Simulation summary

Zr3Ti2Zn, (110) film, about 9 Å thick, with Hf for the outermost Ti; HSE06 hybrid DFT (remark: doubtful); workfunction: 3.98 eV
Ti2V3Si4 in P21/c, (010) facet, film thickness 12.8 Å; PET-OMat-S (machine-learned potential); surface formation energy: 2.42 J/m2
ZrCoSi in P4/nmm, (100) surface, 9.3 Å film; DFT-LDA; calculated band gap: 0.00 eV
Al3GaAs4 in P-43m; r2SCAN meta-GGA; mean atomic volume: 22.8 Å³/atom
Na2CdSiSe4 in I-42m; r2SCAN+rVV10; formation energy from the elements: -0.92 eV/atom
YFBr2 in Immm, two-dimensional (2D) nanosheet, 3 layers thick; r2SCAN+D3(BJ); VBM depth below vacuum: 7.78 eV
PtAuBi2 in R-3m, (11-20) facet, film thickness 4.0 Å; r2SCAN meta-GGA; surface formation energy: 0.64 J/m2
MgCd2Cl6 in C2/m, two-dimensional (2D) nanosheet, 3 layers thick; HSE06+D3; calculated lowest direct band-gap energy E_dir: 5.359 eV
NiSn in P6/mmm; r2SCAN+rVV10; D(E) averaged from about 0.2 eV below to about 0.2 eV above EF: 0.596 states/eV per atom
ordered Sn0.5Ge0.25Si0.25 in Ama2, (100) facet, H-passivated thin film, t = 8.5 Å; optB88-vdW (remark: doubtful: it includes the strain energy of another functional's geometry); excess energy per unit surface area vs. the bulk and free H2 molecules: 0.276 J/m2
Ta3In in Pm-3n, neutral Ta-on-In antisite, 32-atom cell, Ta-rich; r2SCAN meta-GGA; formation energy: -0.90 eV
Ti3VC2N2 in C2/m, (010) surface, 4.5 Å film; HSE06 hybrid DFT; calculated band gap: 0.00 eV
LaPdNiGe2 in P4/nmm, (100) facet, film thickness 4.2 Å; DFT (PBEsol); D(E) averaged from about 0.2 eV below to about 0.2 eV above EF: 0.797 states/eV per atom
TaPt5 in Cmmm; r2SCAN+SOC (remark: doubtful: it includes the strain energy of another functional's geometry); formation energy from the elements: -0.54 eV/atom
NbNiSn in P63/mmc, neutral vacancy on the Ni sublattice, 36-atom cell, μi = μi(pure element); r2SCAN meta-GGA; formation energy: 0.64 eV
CsK3Au2Sb2 in Pm, neutral antisite Au on the K sublattice (site 3 of 3), 32-atom host supercell; HSE06 hybrid DFT; calculated max. energy gap near EF: 1.415 eV; calculated energy gap between occupied and unoccupied states: 1.415 eV